DFT results

With GGA-PBEsol, we obtain for ScCN2F (space group Cmcm) a formation enthalpy of -1.57 eV atom⁻¹.